First-principles data

With transition-state theory on CCSD(T)//PBE0-D3(BJ), we obtain for the gas-phase reaction TiBr4 + HF → TiFBr3 + HBr (remark: not checked against measurements; the barrier from the reactants' complex may be much higher) a log10(k′/s⁻¹), with k′ the pseudo-first-order rate constant at 100 Pa co-reactant and 200 °C of -1.4, a log10(k′/s⁻¹), with k′ the pseudo-first-order rate constant at 100 Pa co-reactant and 300 °C of -0.5 and a log10(k′/s⁻¹), with k′ the pseudo-first-order rate constant at 100 Pa co-reactant and 400 °C of 0.1. Calculations on S on O's site in InGaZnO4 (P2/m) (Ga and Zn ordered in rows, charge +1, spin 1/2, on the O site with 2 Ga and 2 Zn at a mean 2.03 Å, about Cs symmetry, nucleus: In with 6 O at 2.14 to 2.24 Å, 4.64 Å from the atom with the most spin, mean of 2 alike) with r2SCAN on HSE06 geometries (remark: this charge is never the stable one) yield an e²Qq/h of ¹¹⁵In of 191 MHz and a spin density integrated over the atom's Voronoi cell of 0.000 electrons.